First-principles data

formula & space group & method & remark & energy relative to wurtzite [meV per atom] \\
\hline
zinc-blende AlN & - & DFT-r2SCAN & - & 23.89 \\
GaN & P6$_{3}$/mmc & RPBE & doubtful: it includes the strain energy of another functional's geometry & 618.8 \\
TaN & P6$_{3}$/mmc & DFT-PBE & doubtful: it includes the strain energy of another functional's geometry & -180.5 \\
NaCl-type GaP & - & DFT-PBE & doubtful: it includes the strain energy of another functional's geometry & 397.6 \\
ZnO & P42/mnm & RPBE & - & 14.71 \\
BP & P$\bar{6}$m2 & SevenNet-l3i5 (machine-learned potential) & doubtful: it relaxed to a cell whose proportions differ from the given one's by over 8% & 1443 \\
CdS & P63/mmc & SevenNet-l3i5+D3(BJ) (machine-learned potential) & - & 79.25 \\
rock-salt InN & Fm$\bar{3}$m & DFT-PBEsol & - & 163.7 \\